Computed values

Calculations on Th3Gd2O9 in P-3m1, no. 164 with DFT-r2SCAN yield a volume of 14.5 Å³/atom. With r2SCAN+U, we obtain for MnNiTl2Cl6 in P4/mbm, no. 127 a max. atomic moment of 4.44 μB, a magnetization of 0.00 T and a ferromagnetic stabilization energy relative to the lowest competing magnetic order of -85 meV per magnetic atom. With DFT-r2SCAN, we obtain for LuOBr in P4/nmm, no. 129 a ΔHf of -3.12 eV per atom. With DFT-r2SCAN, we obtain for Ni3GeTe2 in P63/mmc, no. 194 a computed VBM–CBM gap of 0.00 eV. Calculations on Al3PdIr2Sc3 in P-62m, no. 189 with DFT-r2SCAN yield a volume of 17.2 Å³/atom. Calculations on MnCrS2 in P-4m2 with DFT-r2SCAN yield a max. atomic moment of 4.08 μB, a magnetization of 0.14 T, a magnitude of the spin polarization at the Fermi level of 100 % and a ferromagnetic stabilization energy relative to the lowest competing magnetic order of -129 meV per magnetic atom. Calculations on ScMn2Si2 in I4/mmm with DFT-r2SCAN yield a ΔHf of -0.58 eV per atom. Calculations on Y3BC3 in Cmcm, no. 63 with DFT-r2SCAN yield a ΔHf of -0.58 eV per atom. With DFT-r2SCAN, we obtain for Ru4MgLiSi2 in P4/mmm, no. 123 a magnetic moment of 0.00 μB per atom. With r2SCAN+rVV10, we obtain for Hf3TeSe2S3 in Cc, no. 9 a ΔHf of -1.57 eV per atom. With r2SCAN+rVV10, we obtain for MnCuOF2 in P-1, no. 2 a ΔHf of -1.97 eV per atom. With G0W0 with spin-orbit coupling, we obtain for WSrBa2O6 in C2/m, no. 12 a computed VBM–CBM gap of 4.69 eV. With r2SCAN+rVV10, we obtain for Bi4Pt5Te2 in P-3m1, no. 164 a minimum plasma frequency over all directions of 3.43 eV, a maximum directional plasma frequency ωp,max of 5.12 eV, a Fermi velocity (RMS average) of 6.36 10⁵ m/s, a resistivity scaling figure of merit ρ0 × λ of 15.4 10⁻¹⁶ Ω m², a resistivity × electron MFP, best axis of 12.7 10⁻¹⁶ Ω m² and a ρ0λ along the worst transport axis of 27.2 10⁻¹⁶ Ω m². With DFT-r2SCAN, we obtain for NdLiO2 in P-4m2, no. 115 a theoretical density of 5.88 g cm⁻³ and an energy relative to competing phases of 90 meV atom⁻¹. With r2SCAN+U fit to orders, Monte Carlo, we obtain for CrFeMn2O6 in Ibca, no. 73 (transition: Curie) a Curie temperature TC by total-energy mapping of 163 K. With DFT-HSE06, we obtain for SrSiAs2 in I-42d, no. 122 a computed VBM–CBM gap of 1.35 eV. With spin-polarised G0W0 from HSE06, we obtain for KCdCrO3 in P3m1 (start: HSE06) a separation between the conduction band edge and the lowest unoccupied d level in G₀W₀ starting from HSE06 of 0.43 eV. Calculations on Fe4TmGe2 in P42/mnm, no. 136 with DFT-r2SCAN yield a theoretical density of 8.55 g cm⁻³, an energy relative to competing phases of 61 meV atom⁻¹ and a density of states at the Fermi energy of 0.49 per eV per atom. With DFT-HSE06, we obtain for B2O3 in Fmm2, no. 42 a magnetic moment of 0.00 μB per atom. With DFT-PBEsol, we obtain for CsB2F7 in P-1, no. 2 a computed VBM–CBM gap of 7.94 eV. Calculations on Cs2KAuSe2 in Ibam with DFT-PBEsol yield a magnetic moment of 0.00 μB per atom. Calculations on ScTaIr2 in I4/mmm with DFT-PBE yield a volume of 16.5 Å³/atom. Calculations on PdCu3O4 in P2/m, no. 10 with DFT-r2SCAN yield a theoretical density of 6.70 g cm⁻³, an energy relative to competing phases of 3 meV atom⁻¹, a cohesive energy per atom of 4.12 eV per atom and a density of states at the Fermi energy of 0.03 per eV per atom. Calculations on CeCu2Al7 in Amm2 with DFT-PBE yield a volume of 17.4 Å³/atom.